First-principles data

Q: What does r2SCAN+rVV10//rev-vdW-DF2 give for the reaction Ru(chd)(CO)3* → Ru(chd)(CO)2* + CO* on Ru(0001) precovered with 7.5 O per nm² (1.59 nm² cell, chd: 1,3-cyclohexadiene) (remark: the same calculation in rev-vdW-DF2 missed its lab check on clean surfaces' barriers)?
A: The activation barrier from the adsorbed reactant is 0.35 eV, the energy of the transition state relative to the gas-phase reactant is -2.73 eV and the energy of the transition state less that on the clean surface, both relative to the gas is 1.43 eV.

Q: What does optB88-vdW//rev-vdW-DF2 give for cyclo[CH(SiI₃)CHCHCHCH]* → C5H5* + SiI₃* on the Si-terminated IrSi(011) surface (b < a < c) (remark: the same calculation in rev-vdW-DF2 missed its lab check)?
A: The activation barrier from the adsorbed reactant is 0.89 eV and the energy of the transition state relative to the gas-phase reactant is -1.00 eV.

Q: What does rev-vdW-DF2 give for the reaction Ti(NH2)(Cp)* → Ti(NH2)* + (Cp)* on N/Ti-terminated TiN(100) (remark: this method missed its lab check)?
A: The activation barrier from the adsorbed reactant is 2.16 eV.

Q: What does rev-vdW-DF2 give for the reaction Si2* → 2 Si* on Si-terminated NiSi2(111) (remark: this method missed its lab check; an adsorbate's atoms are at most weakly bonded to each other)?
A: The activation barrier from the adsorbed reactant is 0.05 eV.

Task: estimate the rev-vdW-DF2 result for *CH₃CHCHC(CH₃)O → *CH₃CCHC(CH₃)O + *H on theta-CuAl₂(001) (Al-terminated) (remark: this method missed its lab check).
Answer: activation barrier from the adsorbed reactant 1.14 eV and energy of the transition state relative to the gas-phase reactant -1.23 eV

Q: What does rev-vdW-DF2 give for the reaction CoF* → Co* + F* on Co/Si-terminated CoSi(100) (remark: this method missed its lab check; the saddle has no imaginary mode on a rigid slab)?
A: The activation barrier from the adsorbed reactant is 0.46 eV.

Q: What does RPBE//rev-vdW-DF2 give for the reaction Ti(CH3C(CH2)CH3)(N(CH3)2)2Cl* → Ti(N(CH3)2)2Cl* + CH3C(CH2)CH3* on Al-terminated γ-TiAl(110) (remark: the program warned about an electronic state)?
A: The activation barrier from the adsorbed reactant is 0.34 eV.

Q: What does RPBE//rev-vdW-DF2 give for CHC(O)O* dissociation into CO₂* and CH* on Rh(211)?
A: The activation barrier from the adsorbed reactant is 0.79 eV.

Q: What does RPBE//rev-vdW-DF2 give for CH₃N(C)CHC* dissociation into CH₃NC* and CHC* on Co(0001)?
A: The activation barrier from the adsorbed reactant is 1.32 eV.

Task: estimate the rev-vdW-DF2 result for NH₂N* dissociation to NH₂* + N* at the (111) surface of copper (remark: this method missed its lab check).
Answer: activation barrier from the adsorbed reactant 1.28 eV

Q: What does optB88-vdW//rev-vdW-DF2 give for NH₂* dissociation to NH* + H* at the (211) surface of iridium (remark: the same calculation in rev-vdW-DF2 missed its lab check)?
A: The activation barrier from the adsorbed reactant is 1.44 eV.

Task: estimate the optB88-vdW//rev-vdW-DF2 result for COH* dissociation to CO* + H* at the (110) surface of molybdenum (remark: the same calculation in rev-vdW-DF2 missed its lab check).
Answer: activation barrier from the adsorbed reactant 0.91 eV

Task: estimate the r2SCAN+rVV10//rev-vdW-DF2 result for the reaction cyclo[CH2CH2CH2CH2CH2]* → cyclo[CH2CH2CH2CH2CH]* + H* on Mo/N-terminated β-Mo2N(001) (remark: the same calculation in rev-vdW-DF2 missed its lab check).
Answer: activation barrier from the adsorbed reactant 0.74 eV and energy of the transition state relative to the gas-phase reactant -0.01 eV

Task: estimate the r2SCAN+rVV10//rev-vdW-DF2 result for the reaction Si2H6* → 2 SiH3* on Si-terminated tetragonal MoSi2(112) precovered with 7.3 O per nm² (cell cross-section 1.24 nm^2) (remark: the same calculation in rev-vdW-DF2 missed its lab check on clean surfaces' barriers; the surface itself rearranges; the layer rearranges into a lower form than its reference; the layer has a lower arrangement that the search missed; counts from the reactant's rearranged layer; may include a further rebuilding of the surface; DFT didn't follow the whole path).
Answer: activation barrier from the adsorbed reactant 0.49 eV and reverse activation barrier from the separately adsorbed products 2.16 eV

Q: What does rev-vdW-DF2 give for W(CH₃)₂(ads) → W(CH₂)(CH₃)(ads) + H(ads) on Si-terminated tetragonal WSi₂(112) (remark: this method missed its lab check; the barrier may be too low, as DFT didn't follow the whole path)?
A: The activation barrier from the adsorbed reactant is 0.65 eV.

Task: estimate the optB88-vdW//rev-vdW-DF2 result for the reaction CH3CHC* → CH2CHC* + H* on N-terminated ε-TaN(10-11) (remark: the same calculation in rev-vdW-DF2 missed its lab check).
Answer: activation barrier from the adsorbed reactant 0.73 eV

Q: What does RPBE//rev-vdW-DF2 give for hydrogen abstraction from Ru(CH₃CH(CH₂)CH₃)F₄* by the Al-terminated RuAl(100) surface to form Ru(CH₃C(CH₂)CH₃)F₄* and H*?
A: The activation barrier from the adsorbed reactant is 2.41 eV.

Task: estimate the optB88-vdW//rev-vdW-DF2 result for the reaction SiI3OH* → SiI3* + OH* on Si-terminated Mo3Si(110) (remark: the same calculation in rev-vdW-DF2 missed its lab check; DFT didn't follow the whole path).
Answer: activation barrier from the adsorbed reactant 1.14 eV and energy of the transition state relative to the gas-phase reactant -1.21 eV

Q: What does rev-vdW-DF2 give for Al–N(CH₃)₃ bond cleavage, Al(N(CH₃)₃)* → Al* + N(CH₃)₃*, on Al/Co-terminated CoAl (110) (remark: this method missed its lab check)?
A: The activation barrier from the adsorbed reactant is 1.04 eV.

Task: estimate the rev-vdW-DF2 result for the reaction AlHCl2* → AlCl2* + H* on Al/Sc-terminated Al3Sc(111) (remark: this method missed its lab check).
Answer: activation barrier from the adsorbed reactant 0.07 eV and energy of the transition state relative to the gas-phase reactant -1.64 eV

Q: What does optB88-vdW//rev-vdW-DF2 give for the reaction CHCHCH* → C2H2* + CH* on Si-terminated TaSi2(10-12) (remark: the same calculation in rev-vdW-DF2 missed its lab check; the surface itself rearranges)?
A: The activation barrier from the adsorbed reactant is 0.87 eV.

Q: What does RPBE//rev-vdW-DF2 give for the reaction NH* → H* + N* on Si/Ti-terminated Ti5Si3(0001) (remark: its magnetic state may differ from rev-vdW-DF2's; the program warned about an electronic state)?
A: The activation barrier from the adsorbed reactant is 1.04 eV.

Q: What does RPBE//rev-vdW-DF2 give for CH₃CHCHC_ads → CH₂CHCHC_ads + H_ads on silicon-terminated CoSi₂(111)?
A: The activation barrier from the adsorbed reactant is 1.22 eV.

Q: What does r2SCAN+rVV10//rev-vdW-DF2 give for the reaction SiI* → I* + Si* on Si-terminated MnP-type RhSi(011) (axes b < a < c) (remark: the same calculation in rev-vdW-DF2 missed its lab check)?
A: The activation barrier from the adsorbed reactant is 0.17 eV.

Q: What does RPBE//rev-vdW-DF2 give for the reaction CHOH* → HCO* + H* on W(110)?
A: The activation barrier from the adsorbed reactant is 0.62 eV.

Q: What does r2SCAN+rVV10//rev-vdW-DF2 give for the loss of SiCl₃ from adsorbed cyclo[C(CH₂CH₃)(SiCl₃)CHCHCHCH] to give EtCp(ads) and SiCl₃(ads) on CsCl-type RuSi(110) with a terminating layer of Ru and Si (remark: the same calculation in rev-vdW-DF2 missed its lab check; a much lower path may exist)?
A: The activation barrier from the adsorbed reactant is 1.46 eV and the energy of the transition state relative to the gas-phase reactant is 0.38 eV.

Q: What does r2SCAN+rVV10//rev-vdW-DF2 give for dissociation of adsorbed SiClF₃ into SiClF₂* and F* on Si-terminated C54 TiSi₂(111) (remark: the same calculation in rev-vdW-DF2 missed its lab check; DFT didn't follow the whole path)?
A: The activation barrier from the adsorbed reactant is 0.85 eV and the energy of the transition state relative to the gas-phase reactant is 0.57 eV.

Q: What does RPBE//rev-vdW-DF2 give for Ta(C₂H₄)F₄(ads) → TaF₄(ads) + C₂H₄(ads) on Al₃Ta(110) with Al termination?
A: The activation barrier from the adsorbed reactant is 0.80 eV.